Calculated properties

MoRe4C3 [P-6m2] by r2SCAN meta-GGA => shear modulus 277 GPa, modulus of elasticity 677 GPa